Simulation summary

[r2SCAN+rVV10] bare (110) face of InP, Si atom (in Cl3Si; bonded to 3 Cl, and to P of the surface) of the adsorbed product of the step Si2Cl6 → SiCl3* + SiCl3* (SiCl3 = trichlorosilyl), surface coverage 0.68 nm⁻² (remark: the product may have lower forms): d_min(Si–Cl) = 2.03 angstrom, longest Si-Cl bond distance = 2.07 angstrom, Si–P bond length to the surface = 2.20 angstrom, Δz above the uppermost heavy atom of the adsorbate-free surface = 1.5 angstrom
[r2SCAN+rVV10] (0001) surface of α-quartz (SiO₂) with 9.7 geminal silanol groups per nm², Si atom (bonded to 2 Cl, and to O of the surface) of intact adsorbed SiCl2, surface coverage 0.70 nm⁻²: d_min(Si–Cl) = 2.15 angstrom, longest Si-Cl bond distance = 2.18 angstrom, Si–O bond length to the surface = 1.97 angstrom, Δz above the uppermost heavy atom of the adsorbate-free surface = 2.1 angstrom